Calculated properties

cubic zinc selenide, Li replacing Zn complexed with a vacancy on the Se sublattice, in its lowest form at each charge; DFT-r2SCAN (remark: not checked against measurements); min eig(Pij), elastic dipole tensor, q = +1, EF − E_VBM = 0 (positive for expansion): 5.5 eV; second-largest principal value of the elastic dipole tensor Pij at q = +1 with the Fermi level at the valence band edge (positive sign for expansion): 7.9 eV; highest principal component of the elastic dipole tensor, P_max (charge state +1, Fermi level at the valence band maximum, positive for expansion of the host): 7.9 eV
MgO (Fm-3m), Na on Mg's site next to Na on Mg's site, in its lowest form at each charge; DFT-HSE06 (remark: the pair may not be bound; not checked against measurements); min eig(Pij), elastic dipole tensor, q = -2, EF − E_VBM = 0 (positive for expansion): 12.5 eV; second-largest principal value of the elastic dipole tensor Pij at q = -2 with the Fermi level at the valence band edge (positive sign for expansion): 13.1 eV; highest principal component of the elastic dipole tensor, P_max (charge state -2, Fermi level at the valence band maximum, positive for expansion of the host): 14.5 eV
diamond cubic silicon, S substitutional complexed with a Zn substitutional, in its lowest form at each charge; DFT-HSE06; min eig(Pij), elastic dipole tensor, q = +1, EF − E_VBM = 0 (positive for expansion): -3.4 eV; second-largest principal value of the elastic dipole tensor Pij at q = +1 with the Fermi level at the valence band edge (positive sign for expansion): 3.5 eV; highest principal component of the elastic dipole tensor, P_max (charge state +1, Fermi level at the valence band maximum, positive for expansion of the host): 3.8 eV
germanium-I, In substitutional complexed with Li at an interstitial site, in its lowest form at each charge; DFT-r2SCAN; lowest eigenvalue of the elastic dipole tensor in charge state 0 (positive for lattice expansion): 7.5 eV; intermediate eigenvalue of the elastic dipole tensor in charge state 0 (positive for lattice expansion): 7.5 eV; highest principal component of the elastic dipole tensor, P_max (charge state 0, positive for expansion of the host): 9.3 eV
β-Ga2O3 (C2/m), Hf on Ga's site next to Mg on Ga's site, in its lowest form at each charge; DFT-HSE06 (remark: the supercell may bias an open shell's anisotropy; not checked against measurements); min eig(Pij), elastic dipole tensor, q = +1, EF − E_VBM = 0 (positive for expansion): 10.9 eV; second-largest principal value of the elastic dipole tensor Pij at q = +1 with the Fermi level at the valence band edge (positive sign for expansion): 14.0 eV; highest principal component of the elastic dipole tensor, P_max (charge state +1, Fermi level at the valence band maximum, positive for expansion of the host): 15.7 eV
monoclinic HfO2 (P21/c), La on Hf's site next to Nb on Hf's site, in its lowest form at each charge; DFT-r2SCAN (remark: not checked against measurements); lowest eigenvalue of the elastic dipole tensor in charge state 0 (positive for lattice expansion): 9.2 eV; intermediate eigenvalue of the elastic dipole tensor in charge state 0 (positive for lattice expansion): 14.6 eV; highest principal component of the elastic dipole tensor, P_max (charge state 0, positive for expansion of the host): 20.4 eV
theta-Al2O3 (C2/m), interstitial Ru, in the lowest form on its migration path; DFT-PBEsol (remark: the supercell may bias an open shell's anisotropy; not checked against measurements); min eig(Pij), elastic dipole tensor, q = +1, EF − E_VBM = 0 (positive for expansion): 4.0 eV; second-largest principal value of the elastic dipole tensor Pij at q = +1 with the Fermi level at the valence band edge (positive sign for expansion): 18.3 eV; highest principal component of the elastic dipole tensor, P_max (charge state +1, Fermi level at the valence band maximum, positive for expansion of the host): 27.9 eV
cubic scandium oxide (Ia-3), N replacing O complexed with Zr replacing Sc, in its lowest form at each charge; DD-r²SCAN (remark: not checked against measurements); lowest eigenvalue of the elastic dipole tensor in charge state 0 (positive for lattice expansion): 3.3 eV; intermediate eigenvalue of the elastic dipole tensor in charge state 0 (positive for lattice expansion): 4.2 eV; highest principal component of the elastic dipole tensor, P_max (charge state 0, positive for expansion of the host): 5.6 eV
zinc-blende GaAs (F-43m), C on As's site next to interstitial Li, in its lowest form at each charge; DD-r²SCAN; lowest eigenvalue of the elastic dipole tensor in charge state 0 (positive for lattice expansion): -9.5 eV; intermediate eigenvalue of the elastic dipole tensor in charge state 0 (positive for lattice expansion): -8.6 eV; highest principal component of the elastic dipole tensor, P_max (charge state 0, positive for expansion of the host): -8.6 eV
rutile SnO2 (P42/mnm), Cd on Sn's site, in its lowest form at each charge; DFT-r2SCAN (remark: not checked against measurements); min eig(Pij), elastic dipole tensor, q = -2, EF − E_VBM = 0 (positive for expansion): 10.4 eV; second-largest principal value of the elastic dipole tensor Pij at q = -2 with the Fermi level at the valence band edge (positive sign for expansion): 15.4 eV; highest principal component of the elastic dipole tensor, P_max (charge state -2, Fermi level at the valence band maximum, positive for expansion of the host): 16.8 eV
beta-silicon nitride, C replacing N complexed with Mg replacing Si, in its lowest form at each charge; DFT-r2SCAN (remark: the supercell may bias an open shell's anisotropy; not checked against measurements); lowest eigenvalue of the elastic dipole tensor in charge state 0 (positive for lattice expansion): 3.7 eV; intermediate eigenvalue of the elastic dipole tensor in charge state 0 (positive for lattice expansion): 16.5 eV; highest principal component of the elastic dipole tensor, P_max (charge state 0, positive for expansion of the host): 24.7 eV
rutile GeO2 (P42/mnm), Al on Ge's site next to Si on Ge's site, in its lowest form at each charge; HSEsol (remark: the supercell may bias an open shell's anisotropy; not checked against measurements); lowest eigenvalue of the elastic dipole tensor in charge state 0 (positive for lattice expansion): -9.9 eV; intermediate eigenvalue of the elastic dipole tensor in charge state 0 (positive for lattice expansion): -6.5 eV; highest principal component of the elastic dipole tensor, P_max (charge state 0, positive for expansion of the host): -4.9 eV